Calculated properties

Task: estimate the DFT-r2SCAN result for the (210) surface of half-Heusler NbCoSb in F-43m.
Answer: vacuum work function 4.1 eV

Task: estimate the r2SCAN+rVV10 result for the (10-12) surface of nickeline (NiAs) in P63/mmc (no spin).
Answer: vacuum work function 5.1 eV

Q: What does DFT-r2SCAN give for the (21-31) facet of Zr<sub>2</sub>NiAl<sub>3</sub> in R-3m?
A: The vacuum work function is 3.9 eV.

Q: What does DFT-r2SCAN give for the (100) facet of NiAuSn in Pnma (no spin)?
A: The vacuum work function is 4.7 eV.

Task: estimate the DFT-r2SCAN result for the (001) facet of PrMnRhSi<sub>2</sub> in I-4m2.
Answer: vacuum work function 2.1 eV

Task: estimate the DFT-r2SCAN result for the (100) surface of Ti5Sb in Cmmm.
Answer: vacuum work function 3.9 eV

Task: estimate the DFT-r2SCAN result for the (10-13) surface of hexagonal MnNiGa in P63/mmc.
Answer: vacuum work function 4.3 eV

Task: estimate the DFT-r2SCAN result for the (100) facet of Zr<sub>2</sub>NiAs in P2<sub>1</sub>/m (no spin).
Answer: vacuum work function 4.1 eV

Q: What does DFT-r2SCAN give for the (010) facet of Sr<sub>2</sub>NiRh<sub>2</sub> in Cmce?
A: The vacuum work function is 2.5 eV.

Task: estimate the DFT-r2SCAN result for the (150) surface of BaCuSn2 in Cmcm.
Answer: vacuum work function 3.5 eV

Task: estimate the DFT-PBEsol result for the (100) surface of Pd4InSi in Pnma.
Answer: vacuum work function 4.6 eV

Q: What does DFT-r2SCAN give for the (102) surface of Co5SiB2 in I4/mcm?
A: The vacuum work function is 4.9 eV.

Q: What does DFT-r2SCAN give for the (151) facet of FePd<sub>4</sub>Pt<sub>5</sub> in Cmmm?
A: The vacuum work function is 5.3 eV.

Task: estimate the DFT-r2SCAN result for the (101) surface of Y4Ni3C5 in C2/m (no spin).
Answer: vacuum work function 3.9 eV

Q: What does DFT-r2SCAN give for the (101) facet of V<sub>6</sub>Mo<sub>5</sub>Al in Immm?
A: The vacuum work function is 4.1 eV.

Q: What does DFT-r2SCAN give for the (11-20) surface of Fe7Co2 in P-3m1?
A: The vacuum work function is 4.9 eV.

Q: What does DFT-r2SCAN give for the (11-20) facet of Sc<sub>3</sub>CuGa<sub>2</sub> in P-3m1?
A: The vacuum work function is 4.0 eV.

Task: estimate the DFT-r2SCAN result for the (114) facet of Ti<sub>3</sub>Be<sub>2</sub>Si<sub>3</sub> in Cmcm.
Answer: vacuum work function 4.5 eV

Q: What does DFT-r2SCAN give for the (110) facet of IrAg<sub>8</sub> in I4/mmm?
A: The vacuum work function is 4.3 eV.

Task: estimate the DFT-r2SCAN result for the (100) facet of Fe<sub>7</sub>Ga in I4/mmm.
Answer: vacuum work function 4.8 eV

Task: estimate the DFT-PBEsol result for the (110) surface of MgGa in I41/a.
Answer: vacuum work function 3.8 eV

Q: What does DFT-r2SCAN give for the (01-12) facet of Mo<sub>6</sub>Fe<sub>7</sub> in R-3m?
A: The vacuum work function is 4.4 eV.

Q: What does DFT-r2SCAN give for the (11-21) surface of Au5Tl in P6/mmm?
A: The vacuum work function is 4.5 eV.

Task: estimate the DFT-r2SCAN result for the (210) facet of Sc<sub>2</sub>Au in Pnma.
Answer: vacuum work function 3.7 eV

Task: estimate the DFT-r2SCAN result for the (10-11) facet of LaAlSi<sub>2</sub> in P-3m1.
Answer: vacuum work function 3.6 eV

Q: What does DFT-r2SCAN give for the (101) facet of D022-TiGa<sub>3</sub>?
A: The vacuum work function is 4.5 eV.

Task: estimate the DFT-r2SCAN result for the (310) surface of Cu2InSe2S in Cmc21.
Answer: vacuum work function 5.5 eV

Q: What does DFT-r2SCAN give for the (001) surface of TaNiPt2 in I4/mmm (no spin)?
A: The vacuum work function is 4.6 eV.

Task: estimate the DFT-r2SCAN result for the (001) facet of TaFeP in Pnma (no spin).
Answer: vacuum work function 4.2 eV

Q: What does DFT-r2SCAN give for the (100) facet of MnGa<sub>2</sub> in P4/mmm?
A: The vacuum work function is 4.2 eV.

Q: What does DFT-r2SCAN give for the (10-1) facet of NbNi<sub>2</sub>Se<sub>3</sub> in P2<sub>1</sub>/m (no spin)?
A: The vacuum work function is 5.1 eV.

Task: estimate the DFT-r2SCAN result for the (3-1-21) facet of V<sub>8</sub>Ga in R-3.
Answer: vacuum work function 3.8 eV